## surface decomposition of SiCl2I* to SiClI* + Cl* on the Si termination of tetragonal-phase MoSi2(112)
harmonic transition-state theory on optB88-vdW//rev-vdW-DF2 results
remark: the same calculation in rev-vdW-DF2 missed its lab check on barriers; the saddle has no imaginary mode on a rigid slab
log10 of the forward rate constant in s⁻¹ at 200 °C: 10.0
log10 of the forward rate constant in s⁻¹ at 300 °C: 10.4
log10 of the forward rate constant in s⁻¹ at 400 °C: 10.7
log10 of the site-normalized backward rate constant in s⁻¹ at unit coverages, 300 °C: 7.5

## reaction Co(tmeda)Cl2* → Co(CH3N(CH3)CH2CHN(CH3)CH3)Cl2* + H* on Si-terminated CoSi2(111), tmeda: tetramethylethylenediamine
harmonic transition-state theory on optB88-vdW//rev-vdW-DF2 results
remark: the same calculation in rev-vdW-DF2 missed its lab check on barriers; the path may rise further; the barrier may be too low, as DFT didn't follow the whole path; only an estimate, as no saddle converged
log10 of the forward rate constant in s⁻¹ at 200 °C: -5.9
log10 of the forward rate constant in s⁻¹ at 300 °C: -3.1
log10 of the forward rate constant in s⁻¹ at 400 °C: -1.0
log10 of the reaction probability per gas-surface collision at 300 °C: -3.7

## Cu in Fm-3m, (557) surface, unreconstructed, vicinal to (111)
RPBE on rescaled PBEsol geometries results
remark: not checked against measurements
WF: 4.43 eV
observed: Cu (Fm-3m): work function = 4.46 eV (mean of literature values, contact potential)

## interstitial O in amorphous In-Ga oxide (In:Ga = 3:1), at a site where it rests at charge 0 as a peroxide ion, with O bonded to In at 2.13 Å, In at 2.32 Å, In at 2.38 Å, and O bonded to In at 2.14 Å, In at 2.15 Å
HSE06 (relaxed in HSE06) results
remark: a learned potential made the glass; not checked against measurements, and a related check on crystals missed; one site in one model; includes a lasting rearrangement of the glass
U_eff: -0.45 eV

## OH-terminated amorphous Al2O3 (7.2 OH nm⁻²), reaction [C2H3O2]* + Mo(C6H6)2 → [C2H3O2]Mo(C6H6)* + C6H6 at a full inhibitor layer of acetic acid (bound by AcOH + OH* → C2H3O2* + H2O; 5.4 per nm²), less one molecule per cell,, 1.11 nm² cell, gas at 10 Pa
transition-state theory on r2SCAN+rVV10 results
remark: not checked against measurements; a lower path may exist; a structure isn't fully relaxed; from a constrained structure, not a true saddle; one patch of a glass that a learned potential made; the constraint may raise the top; the reference layer relaxed to a lower form; the slab has a lower form; the true top may be higher; with estimated vibrations
log10 of the fraction of impinging molecules that react at 250 °C: -22.3

## neutral V atom interacting with a neutral Os atom in vacuum, lowest electronic state found
scalar-relativistic r2SCAN results
highest occupied orbital eigenvalue εH at 0.3 Å: -5.12 eV
highest occupied orbital eigenvalue εH at 0.35 Å: -5.44 eV
highest occupied orbital eigenvalue εH at 0.4 Å: -4.77 eV
highest occupied orbital eigenvalue εH at 0.45 Å: -2.76 eV
highest occupied orbital eigenvalue εH at 0.5 Å: -3.07 eV
highest occupied orbital eigenvalue εH at 0.6 Å: -2.45 eV

## clean GaAs(111)A-2×2, neutral C atom on As's site, 1.66 nm² cell
RPBE//r2SCAN+rVV10 results
remark: r2SCAN+rVV10 missed its lab check; a carrier lies partly on the slab's underside
segregation energy from the sixth atomic layer to the second atomic layer (a fourfold site) (negative if favourable): -0.03 eV
segregation energy from the sixth atomic layer to the second atomic layer (a threefold site) (negative if favourable): 0.54 eV
segregation energy from the sixth to the fourth atomic layer, negative if favourable: 0.14 eV

## gaseous SF5⁻, singlet, anion of: sulfur pentafluoride
ωB97X-D3(BJ) results
zero-point energy: 0.342 eV
harmonic wavenumber of the lowest-frequency vibration: 246 cm-1
highest vibrational frequency in the harmonic approximation: 814 cm-1

## aluminium arsenide in F-43m, γ-line for a rigid shift of 1/2[110] on the (001) plane, between atomic planes 1.42 Å apart
r²SCAN results
remark: not checked against measurements
γus (normal relaxation only): 2396 mJ/m²
normalised shear displacement at the peak of the γ-line, out-of-plane relaxation only: 0.5
theoretical shear strength from the maximum slope of the γ-surface slip path, with relaxation only perpendicular to the slip plane: 21.25 GPa

## dissociative attachment of a free electron to HfH2F2 (gas phase, products HfH2F⁻ and F)
CCSD(T)//ωB97X-D3(BJ) results
remark: not checked against measurements; spin-contaminated
thermochemical threshold at 0 K: 6.53 eV

## the reaction C2H2* → 2 CH* on Al/Ni-terminated NiAl(110)
rev-vdW-DF2 results
dTS(C–C) of the breaking bond: 2.20 angstrom
absolute value of the transition-state imaginary frequency, frozen slab: 157 cm-1
net Bader charge of the adsorbate at the transition state: -2.32 e
zero-point energy correction to the forward activation energy: -0.09 eV

## amorphous In-Ga-Zn oxide (In:Ga:Zn = 1:1:4), 12 In atoms, defect-free, quenched sample 1
r²SCAN results
remark: not checked against measurements; a learned potential made the glass
std dev of initial-state ΔBE(In 1s) over atomic sites: 0.29 eV
most negative In 1s core-level binding-energy shift from the average (initial-state approximation): -0.58 eV
highest initial-state In 1s core-level shift (CLS) with respect to the atoms' mean binding energy: 0.41 eV

## polar Pca2₁ phase of HfO2 with 18.8 cat.% Ga and compensating vacancies on 4.69% of O sites, stress-free, one quasi-random Hf26Ga6O61 cell, single domain, axis 1 the long one and 3 along the polarization as counted from fluorite
r²SCAN results
remark: not checked against measurements
C11: 277 GPa
C22: 345 GPa
C33: 332 GPa
C23: 112 GPa
C13: 78 GPa
C12: 117 GPa

## diamond cubic Si in Fd-3m, Re on Si's site, charge 0, spin 1/2, about D2d symmetry, nucleus: Si with 4 Si at 2.35 to 2.36 Å, 3.86 Å from the atom with the most spin, mean of 8 alike
HSE06 results
remark: a mean over unlike nuclei or directions
local spin population from Voronoi analysis: 0.012 electrons
net s-electron spin within the atom's projector augmented-wave sphere: 0.002 electrons
site-projected net spin of p character (PAW sphere): 0.005 electrons

## 6L MoS2 (AbA/BcB/CaC/AbA/BcB/CaC), sites lettered from the bottom, anions in capitals
rev-vdW-DF2 with spin-orbit coupling results
remark: not checked against measurements
fraction of the VBM state localized on layer 6 from the bottom: 18 %
E_CBM at wave vector 0.56 × ΓK w.r.t. the vacuum above the top surface: -4.818 eV
layer 1 character of the conduction-band minimum (bottom layer = 1): 30 %
layer 2 character of the conduction-band minimum (bottom layer = 1): 40 %
layer 3 character of the conduction-band minimum (bottom layer = 1): 22 %
layer 4 character of the conduction-band minimum (bottom layer = 1): 7 %

## gaseous ScCp3, 10 Pa in 100 Pa of N2
unimolecular rate theory on ωB97M-V//PBE0-D3(BJ) results
remark: this method missed its lab check on main-group rates
common logarithm of the upper bound to the total one-step unimolecular thermal decomposition rate in s⁻¹ at 100 °C: -19.3
common logarithm of the upper bound to the total one-step unimolecular thermal decomposition rate in s⁻¹ at 200 °C: -10.7
common logarithm of the upper bound to the total one-step unimolecular thermal decomposition rate in s⁻¹ at 300 °C: -5.1
common logarithm of the upper bound to the total one-step unimolecular thermal decomposition rate in s⁻¹ at 400 °C: -1.2
temperature for an upper-limit total one-step unimolecular decomposition rate of 0.01 s⁻¹: 375 °C

## wurtzite GaN in P63mc, O on N's site next to interstitial F, charge +1, spin 1/2, about C1 symmetry, nucleus: N with 3 Ga at 1.89 to 1.95 Å, with the most spin
HSE06 results
remark: this charge is never the stable one
site-projected net spin of p character (PAW sphere): 0.544 electrons

## N-decorated interface (11.5 N/nm²) between the Al and Al2 terminations of θ-CuAl2(110), listed from the bottom up, close-packed rows parallel
PBEsol + Landauer transport results
remark: the same calculation in r2SCAN missed its lab check on sharp joins of pure metals; an idealized interface
specific resistance (resistance × area): 5.08 fΩ m²
average electron reflection coefficient: 82.4 %
Landauer conductance per unit cross-sectional area: 0.1624 ×10¹⁵ S/m²

## zinc monoxide, Ni_Zn, charge +1, 3 unpaired electrons, no free-carrier scattering, 1e20 defects/cm³
HSE06 (partly with r2SCAN force constants) + T-matrix and Boltzmann transport results
remark: the same calculation in r2SCAN missed its lab check on dopants that give free carriers; the defect's scattering is probably a little low; leaves out scattering by the defect's spin or reorientation
average phonon-defect relaxation rate 1/τ at 1.5 THz, force-constant change only: 0.35 ns⁻¹
average phonon-defect relaxation rate 1/τ at 2 THz, force-constant change only: 1.1 ns⁻¹
average phonon-defect relaxation rate 1/τ at 3 THz, force-constant change only: 8.0 ns⁻¹
average phonon-defect relaxation rate 1/τ at 4 THz, force-constant change only: 14 ns⁻¹

## amorphous Si3N4 film surface with NH2 and NH site densities of 4.3 and 4.3 nm⁻², respectively, reaction Ru(chd)(CO)3 → Ru(chd)(CO)2* + CO (Ru(chd)(CO)3 = tricarbonyl(1,3-cyclohexadiene)ruthenium) at a full inhibitor layer of acetylacetone (enol) (bound by Hacac + NH2* → C5H7O2* + NH3; 3.4 per nm²), less one molecule per cell,, 1.16 nm² cell, gas at 10 Pa
transition-state theory on optB88-vdW//r2SCAN+rVV10 results
remark: not checked against measurements; a lower path may exist; from a constrained structure, not a true saddle; its edge-sharing tetrahedra may be unusually reactive; one patch of a glass that a learned potential made; the slab has a lower form; with estimated vibrations
log10 of the net rate per site in s⁻¹ at 150 °C, for this reaction in the absence of competing ones: -17.1
log10 of the net rate per site in s⁻¹ at 250 °C, for this reaction in the absence of competing ones: -14.0
log10 of the net rate per site in s⁻¹ at 350 °C, for this reaction in the absence of competing ones: -11.8

## an isolated pair of neutral Cr and Pt atoms, lowest electronic state found, head-on collision, by centre-of-mass energy
scalar-relativistic r2SCAN results
remark: not checked against measurements; lacks spin-orbit coupling, which matters here
minimum interatomic separation R_min in a collision at 1 eV: 1.720 angstrom
minimum interatomic separation R_min in a collision at 3 eV: 1.649 angstrom
minimum interatomic separation R_min in a collision at 10 eV: 1.502 angstrom
minimum interatomic separation R_min in a collision at 30 eV: 1.311 angstrom
minimum interatomic separation R_min in a collision at 100 eV: 1.073 angstrom

## the gas-phase reaction MoOCl4 + SiF(OSiH3)3 → MoOCl3F + SiCl(OSiH3)3, second reactant: a molecular model of a fluoride; surface modeled: silica
transition-state theory with Eckart tunneling on PW6B95-D3(BJ)//ωB97X-D3(BJ) results
remark: not checked against measurements
log10 k at 100 °C (high-pressure limit, k in cm³ molecule⁻¹ s⁻¹): -27.8
log10 k at 200 °C (high-pressure limit, k in cm³ molecule⁻¹ s⁻¹): -25.4
log10 k at 300 °C (high-pressure limit, k in cm³ molecule⁻¹ s⁻¹): -23.7
log10 k at 400 °C (high-pressure limit, k in cm³ molecule⁻¹ s⁻¹): -22.5

## AlN(0001), with NH2 on three in four of the top Al atoms and NH3 on the rest, reaction Mo(cht)(CO)3 → Mo(cht)(CO)2* + CO (Mo(cht)(CO)3 = tricarbonyl(cycloheptatriene)molybdenum), 1.00 nm² cell, gas at 10 Pa
transition-state theory on ωB97M-V//r2SCAN+rVV10 results
remark: r2SCAN+rVV10 missed its lab check on sticking probabilities; the polar slab has an unscreened field
log10 of the net rate per site in s⁻¹ at 150 °C, for this reaction in the absence of competing ones: -11.8
log10 of the net rate per site in s⁻¹ at 250 °C, for this reaction in the absence of competing ones: -9.8
log10 of the net rate per site in s⁻¹ at 350 °C, for this reaction in the absence of competing ones: -8.4
log10 of the net rate per site in s⁻¹ at 450 °C, for this reaction in the absence of competing ones: -7.3

## TaMoN in P4/nmm
r²SCAN results
remark: not checked against measurements; the lattice has imaginary phonons at 295 K in one or more functionals
a-axis ρ₀λ figure of merit in the constant-mean-free-path approximation: 9.29 ×10⁻¹⁶ Ω m²
c-axis ρ₀λ figure of merit in the constant-mean-free-path approximation: 81.1 ×10⁻¹⁶ Ω m²
directionally averaged resistivity–mean free path product, constant-λ approximation: 13.2 ×10⁻¹⁶ Ω m²

## COOH on the (110) surface of molybdenum
optB88-vdW//rev-vdW-DF2 results
remark: the same calculation in rev-vdW-DF2 missed its lab check
ΔEf (vs. H2O(g), CH4(g), H2(g)): 0.51 eV

## h-BN monolayer, free-standing, with a 21.8° tilt grain boundary of 5- and 7-membered rings with like-atom N-N bonds, and one Cu atom
r2SCAN+rVV10 results
remark: not checked against measurements
penetration barrier from above, relative to the landing site: 1.69 eV
Eb(bottom→top) through the sheet, referenced to the landing site: 1.91 eV

## neutral Ne atom interacting with a neutral Tl atom in vacuum, lowest electronic state found, positive if the Tl end is positive
scalar-relativistic r2SCAN results
electric dipole moment at an internuclear distance of 2 Å: -1.68 D
electric dipole moment at an internuclear distance of 2.2 Å: -1.19 D
electric dipole moment at an internuclear distance of 2.4 Å: -0.81 D
electric dipole moment at an internuclear distance of 2.6 Å: -0.54 D
electric dipole moment at an internuclear distance of 2.8 Å: -0.35 D
electric dipole moment at an internuclear distance of 3 Å: -0.23 D

## gas-phase dissociative electron attachment e⁻ + GeH2Me → GeH2 + CH3⁻
r2SCAN-D4//ωB97X-D3(BJ) results
remark: not checked against measurements
thermochemical threshold at 0 K: 2.32 eV

## an isolated pair of neutral Ne and Zn atoms, lowest electronic state found, head-on collision, by centre-of-mass energy
scalar-relativistic Hartree-Fock results
remark: not checked against measurements
minimum interatomic separation R_min in a collision at 1000 eV: 0.4179 angstrom
minimum interatomic separation R_min in a collision at 3000 eV: 0.2741 angstrom

## the gas-phase dissociative electron attachment e⁻ + Hdmae → dmae + H⁻, parent molecule: 2-dimethylaminoethanol, dmae: 2-dimethylaminoethoxyl radical
CCSD(T)//ωB97X-D3(BJ) results
remark: not checked against measurements
thermochemical threshold at 0 K: 3.78 eV

## one Ag atom on free-standing monolayer h-BN with a 21.8° tilt boundary of pentagons and heptagons, with B-B bonds
HSE06+rVV10 on r2SCAN+rVV10 geometries results
remark: not checked against measurements
penetration barrier from above, relative to the landing site: 5.85 eV
Eb(bottom→top) through the sheet, referenced to the landing site: 5.63 eV

## amorphous 1:1:2 indium-gallium-zinc oxide, Zn atom (bonded to 4 O; 3.63 Å from the defect) at an O vacancy holding two H (charge 0; as two H on metals; the missing O was bonded to 3 In and 1 Zn; nearest metals In at 2.1 Å, Zn at 2.3 Å, In at 2.5 Å, In at 2.6 Å and Zn at 3.4 Å)
HSE06 on r2SCAN geometries results
remark: such values missed their lab check; a learned potential made the glass; includes a lasting rearrangement of the glass
C_Q (e²qQ/h) of ⁶⁷Zn: -24.8 MHz